{"compound": "gas-phase reaction Ir(hfac)(CO)2 + H2 → IrH(CO)2 + Hhfac", "system": "hfac: hexafluoroacetylacetonato", "method": "ωB97M(2)//ωB97M-V", "remark": "not checked against measurements; the saddle lies below the separated products; oxidative addition wasn't searched", "HTS − ΣH(separated reactants) at 298 K, one step [kJ/mol]": 114.7}
{"compound": "the reaction CH3CCH* → CH3C* + CH* on Al/Rh-terminated RhAl(110)", "method": "rev-vdW-DF2", "remark": "this method missed its lab check", "Ea from the adsorbed reactant [eV]": 1.93, "transition-state energy relative to the gas-phase reactant [eV]": -0.38}
{"compound": "LuOs3B2", "space_group": "P6/mmm", "system": "r2SCAN structure", "method": "PBEsol", "specific Sharvin conductance, (0001) plane [×10¹⁵ S/m²]": 0.706, "specific Sharvin conductance, (10-10) plane [×10¹⁵ S/m²]": 0.534, "specific Sharvin conductance, (11-20) plane [×10¹⁵ S/m²]": 0.530, "specific Sharvin conductance, (10-11) plane [×10¹⁵ S/m²]": 0.669}
{"compound": "Si-site Zn at the (110) twin boundary in NiSi (MnP structure type)", "system": "substituting for Si 1.0 Å from the boundary plane, one solute atom per 0.68 nm²", "method": "r2SCAN", "remark": "not checked against measurements", "impurity segregation energy with respect to a substitutional lattice site in bulk NiSi (negative if bound) [eV]": 0.04}
{"compound": "anatase TiO2 with 4 La for Ti and 2 O vacancies in 8 formula units", "system": "lowest arrangement found, stress-free, space group P21/c, the ideal anatase cell's axes a ≤ b", "method": "r²SCAN+rVV10", "remark": "this method missed its lab check; the anatase cell is probably only metastable; the anatase cell is partly reconstructed", "polar soft-mode frequency ωSM along a [1/cm]": 190, "wavenumber of the soft transverse optical phonon polarised along b [1/cm]": 53, "soft phonon frequency for polarization along c [1/cm]": 149, "fraction of the a-axis ionic permittivity due to the soft mode": 0.21, "b-axis soft-mode contribution normalized to the b-axis ionic dielectric constant": 0.17, "proportion of the ionic dielectric response along c arising from the soft phonon": 0.10}
{"compound": "an O vacancy holding one H in amorphous In-Ga-Zn oxide (In:Ga:Zn = 1:3:2)", "system": "mean over sites", "method": "HISS", "remark": "a learned potential made the glass; not checked against measurements", "min. single-hop energy barrier for hydroxyl formation from H bound to metal, charge state +1 [eV]": 1.49, "minimum single-hop migration barrier of H among metal sites, q = +1 [eV]": 1.87}
{"compound": "gas-phase dissociation Mo(allyl)(CO)2⁺ → Mo(CO)2 + allyl⁺", "method": "ωB97M-V//ωB97X-D3(BJ)", "remark": "not checked against measurements; a ground state's spin is unsure", "dissociation energy at 0 K [eV]": 4.40}
{"compound": "NH3 adsorbed on Si-terminated C54-TiSi2(111)", "method": "detailed balance with unit sticking on r²SCAN+rVV10//rev-vdW-DF2", "remark": "the same calculation in rev-vdW-DF2 missed its lab check on binding energies", "log10 of the desorption rate constant in s⁻¹ at 200 °C": 8.8, "log10 of the desorption rate constant in s⁻¹ at 300 °C": 10.0, "log10 of the desorption rate constant in s⁻¹ at 400 °C": 10.8}
{"compound": "gaseous RhOCl(PF3)", "method": "r²SCAN-D4//ωB97X-D3(BJ)", "remark": "the singlet is spin-contaminated, so the true gap may be twice this", "singlet energy relative to the triplet [kJ/mol]": 24.8}
{"compound": "Y atom inserted into amorphous SiO2", "system": "charge 0, mean over cells' lowest sites", "method": "r2SCAN", "remark": "a learned potential made the glass", "Bader charge on the Y atom [e]": 2.23, "total magnetization [μB]": 1}
{"compound": "GaN", "space_group": "P63mc", "system": "ordered Sc-for-Ga substitution (1 per 4 Ga sites), wurtzite structure, neutral Ga3ScN4 cell of symmetry P3m1, Sc fills whole (0001) planes, in tension along [0001], other stresses relaxed", "method": "RPBE", "remark": "not checked against measurements; earlier instabilities weren't tested", "ideal tensile strength (first maximum of the true stress) [GPa]": 23.6, "ε_eng at peak tensile stress [%]": 13.8, "change in ideal tensile strength relative to the pure host [%]": -9.8}
{"compound": "second transition state for Ge–O bond breaking in GeO2 wet etching by aqueous HF with H3O⁺ (cluster model Ge(OH)2F-OGe(OH)3)", "system": "3 further explicit waters, etchant at 1 mol/L, its parts already together, associative path; at this point: H transfer", "method": "B3LYP-D4/C-PCM", "Ge(central)–O(leaving) bond length [Å]": 1.936, "imaginary frequency (absolute value) [1/cm]": 484}
{"compound": "O-precovered Ru(0001) (0.25 ML, hcp sites, 2×2)", "system": "N atom (bonded to C and N, and to Ru of the surface) of intact adsorbed 1,2,4-triazole, coverage 0.99 per nm²", "method": "r²SCAN ΔSCF on r²SCAN+rVV10 geometries", "remark": "not checked against measurements", "core-level N 1s binding-energy shift (relative to N bonded to C and N in gaseous triazole, after adding the adsorbate-free surface's work function) [eV]": -0.51, "initial-state part of the N 1s shift (relative to N bonded to C and N in gaseous triazole, after adding the adsorbate-free surface's work function) [eV]": 2.26, "final-state (screening) part of the N 1s shift (relative to N bonded to C and N in gaseous triazole, after adding the adsorbate-free surface's work function) [eV]": -2.77}
{"compound": "substrate-free HfO2 film with a thickness of 6 cation layers, cut parallel to the (100) plane of the polar Pca21 crystal", "system": "polar axis c, with 2 × (O replaced by 2 F) on each face per 25 Å² cell", "method": "one-shot HSE06 on r²SCAN+rVV10 orbitals and geometries", "remark": "not checked against measurements; the k-mesh can miss a band edge", "ionisation energy (mean of both faces) [eV]": 10.33, "electron affinity averaged over both surfaces [eV]": 3.98, "theoretical band gap (counting any surface states) [eV]": 6.35}
{"compound": "the aqueous reaction HF + Si(OH)3(OSiF3) → SiF3(OH) + SiF(OH)3", "system": "undissociated molecules at 1 mol/L in pure water, no explicit solvent", "method": "LC-ωPBE-D3(BJ)/SMD//B3LYP-D4", "remark": "checked against only a few measurements; the continuum hydrates HF too weakly", "Gibbs free energy change for the reaction at 25 °C [kJ/mol]": -32.0}
{"compound": "Cl⁻ + PCl3⁺ ion-pair channel of gas-phase PCl4 under electron impact", "method": "B2GP-PLYP-D3(BJ)//ωB97X-D3(BJ)", "remark": "not checked against measurements", "thermochemical reaction threshold ΔE(0 K) [eV]": 7.09}
{"compound": "gas-phase reaction HfCl4 + Si(OH)(OSiH3)3 → Hf(OH)Cl3 + SiCl(OSiH3)3", "system": "second reactant: a molecular model of a lone silanol; surface modeled: silica", "method": "transition-state theory with Eckart tunneling on PW6B95-D3(BJ)//ωB97X-D3(BJ)", "remark": "not checked against measurements; another of the model's groups binds in the highest saddle, which may lie too low; overstated, as the saddle lies below the reactants", "log10 of the high-pressure-limit rate constant (cm³ molecule⁻¹ s⁻¹) at 100 °C": -18.3, "log10 of the high-pressure-limit rate constant (cm³ molecule⁻¹ s⁻¹) at 200 °C": -18.1, "log10 of the high-pressure-limit rate constant (cm³ molecule⁻¹ s⁻¹) at 300 °C": -17.9, "log10 of the high-pressure-limit rate constant (cm³ molecule⁻¹ s⁻¹) at 400 °C": -17.7}
{"compound": "free-standing (10-10)-cut membrane of corundum-structured Al2O3 (R-3c) comprising 12 cationic layers", "system": "indexed on a 4.8 × 4.8 × 13.0 Å cell, with 6 HF taken up on each face per 62 Å² cell", "method": "r²SCAN+rVV10", "remark": "not checked against measurements", "average cation Bader charge in cation layer 1 from the surface (averaged over both surfaces) [e]": 2.53, "average cation Bader charge in cation layer 2 from the surface (averaged over both surfaces) [e]": 2.52, "average cation Bader charge in cation layer 3 from the surface (averaged over both surfaces) [e]": 2.52, "average cation Bader charge in cation layer 4 from the surface (averaged over both surfaces) [e]": 2.52, "average cation Bader charge in cation layer 5 from the surface (averaged over both surfaces) [e]": 2.52, "average cation Bader charge in cation layer 6 from the surface (averaged over both surfaces) [e]": 2.52}
{"compound": "wurtzite-structure Zn0.67Mg0.33O with 12.5% cation-site occupancy by yttrium and 6.25% charge-compensating metal-site vacancies", "system": "stress-free, one quasi-random Zn23Mg16Y6O48 cell", "method": "r2SCAN", "remark": "not checked against measurements", "√(C33^D/ρ) [km/s]": 6.06}
{"compound": "α-cristobalite SiO2(101) with 4.9 single silanols per nm²", "system": "C atom (in C7H11HfN; bonded to H, 2 C and Hf; one of 5 alike) of the adsorbed product of the step O-Hf(C5H5)(NMe2)2* + H → O-Hf(C5H5)(NMe2)* + HNMe2 (earlier: HfCp(NMe2)3 binds at O-H and loses NMe2 as HNMe2), coverage 0.61 per nm²", "method": "PBEsol ΔSCF on r²SCAN+rVV10 geometries", "remark": "not checked against measurements; the product may have lower forms", "C 1s XPS chemical shift vs. C bonded to H, 2 C and Hf in the free HfCp(NMe2)3 molecule [eV]": -0.27}
{"compound": "acid dissociation [In(OH)3(H2O)3] ⇌ [In(OH)4]⁻ + H⁺ + 2 H2O in water", "method": "DLPNO-CCSD(T)/CBS//B3LYP-D4 plus ωB97M-V/SMD solvation with no outer waters and a literature proton hydration energy", "remark": "the same calculation in ωB97M-V/SMD missed its lab check; the method's mean absolute error on like measurements is 4.4 log units", "ionisation constant pKa at 25 °C": 6.6}
{"compound": "reaction GeH4(g) + SiH4(g) → GeH3SiH3(g) + H2(g)", "method": "PW6B95-D3(BJ)//ωB97X-D3(BJ)", "remark": "not checked against measurements", "activation enthalpy at 298 K relative to the separated reactants on the singlet surface [kJ/mol]": 281.4}
{"compound": "neutral Ar atom interacting with a neutral Ru atom in vacuum", "system": "lowest electronic state found", "method": "scalar-relativistic r²SCAN", "highest occupied molecular orbital energy at a separation of 0.6 Å [eV]": -5.53, "highest occupied molecular orbital energy at a separation of 0.7 Å [eV]": -5.84, "highest occupied molecular orbital energy at a separation of 0.8 Å [eV]": -5.55, "highest occupied molecular orbital energy at a separation of 0.9 Å [eV]": -5.09, "highest occupied molecular orbital energy at a separation of 1 Å [eV]": -4.84, "highest occupied molecular orbital energy at a separation of 1.1 Å [eV]": -4.92}
{"compound": "a-Si3N4 with 4.3 NH2/nm² and 4.3 NH/nm²", "system": "reaction BuCCH → C6H9* + H* (by C-H scission, opening one of the surface's Si-N bonds; BuCCH = 1-hexyne), 1.16 nm² cell, gas at 10 Pa", "method": "transition-state theory on rev-vdW-DF2//r²SCAN+rVV10", "remark": "this method missed its lab check on sticking probabilities; its edge-sharing tetrahedra may be unusually reactive; one patch of a glass that a learned potential made; the slab has a lower form", "activation energy of the reaction from the adsorbed state, from the local Arrhenius slope at 250 °C [eV]": 1.58, "log10 of the rate constant from the adsorbed state in s⁻¹ at 250 °C": -3.1, "log10(k_rev/s⁻¹) at 250 °C": 0.1, "log10(r_fwd / s⁻¹) per site at 250 °C, reverse reaction neglected": -10.1}
{"compound": "Cu3Au", "space_group": "Pm-3m", "system": "shear displacement of 1/2[1-10] across the (111) slip plane, between atomic planes 2.09 Å apart, under 3% compressive strain along the plane's normal, counting the work against that constant stress", "method": "LDA on r²SCAN geometries", "remark": "not checked against measurements", "γus (normal relaxation only) [mJ/m²]": 752, "GSFE at full slip (normal relaxation only) [mJ/m²]": 184}
{"compound": "gaseous HN3⁻", "system": "doublet, anion of: hydrazoic acid", "method": "ωB97X-D3(BJ)", "remark": "the ion is at best metastable", "lowest Hirshfeld charge on any N atom not bonded to H [e]": -0.40, "most positive Hirshfeld partial charge on any nitrogen atom not bound to hydrogen [e]": -0.15, "sum of Hirshfeld atomic charges in the NH group [e]": -0.45, "lowest Hirshfeld spin population on one N atom that bears no H": 0.26, "highest Hirshfeld spin population on one N atom that bears no H": 0.62, "Hirshfeld spin population of the NH fragment": 0.12}
{"compound": "gas-phase dissociative ionization e⁻ + SbH2Me → SbH2⁺ + CH3 + 2 e⁻", "method": "ωB97M-V//ωB97X-D3(BJ)", "remark": "not checked against measurements", "thermochemical reaction threshold ΔE(0 K) [eV]": 11.02}
{"compound": "HfMoSi", "space_group": "Pnma", "system": "r2SCAN structure, axes b < a < c", "method": "LAK + Boltzmann transport with a constant mean free path", "remark": "the same calculation in r2SCAN missed its lab check; a component's sign depends on the scattering that is assumed", "weak-field ordinary Hall coefficient at 295 K with the magnetic field along the a axis [×10⁻¹⁰ m³/C]": 2.88, "normal Hall coefficient at 295 K (low field along b, negative for n-type conduction) [×10⁻¹⁰ m³/C]": -5.20, "low-field ordinary Hall coefficient RH at 295 K for B ∥ c [×10⁻¹⁰ m³/C]": 3.87, "ordinary RH at 295 K (low-field limit, directional average, negative if electron-like) [×10⁻¹⁰ m³/C]": 0.517}
{"compound": "gas-phase electron–WOF2 collision process yielding the WF2⁺ fragment ion, a neutral O atom and 2 free electrons", "method": "PBE0-D3(BJ)//ωB97X-D3(BJ)", "remark": "not checked against measurements", "thermochemical reaction threshold ΔE(0 K) [eV]": 15.76}
{"compound": "IrSi", "space_group": "Pnma", "system": "free-standing 0.55 nm thick (100) film, 6 atomic layers, both faces Si-terminated and cut 1.00 Å above the next Ir layer", "method": "r2SCAN", "remark": "not checked against measurements", "energy ΔE above the bulk crystalline phase (T = 0 K) [eV per atom]": 0.871, "excess energy per unit nominal surface area at 0 K [J m⁻²]": 2.73}
{"compound": "single potassium adatom on an unsupported perfect monolayer of h-BN", "system": "where it lands", "method": "r²SCAN+rVV10", "Bader charge on the K atom [e]": 0.17, "Hirshfeld moment on K [μB]": 0.76, "total magnetization [μB]": 1, "nearest-neighbor K–N distance [Å]": 3.54, "nearest-neighbor K–B distance [Å]": 3.56}
{"compound": "AlN(10-10) surface with each top-layer Al capped by one NH2 and each top-layer N by one H", "system": "band of the umbrella of CH3 bonded to C (mixed with the wag of CH2 bonded to C and N; 4 modes per cell) at the reacting site after the step N-H* + Hf(NEtMe)4 → N-Hf(NEtMe)3* + HNEtMe, 0.9 nm² cell", "method": "rev-vdW-DF2", "remark": "the product may have lower forms", "intensity-weighted band centre (harmonic) [1/cm]": 1347}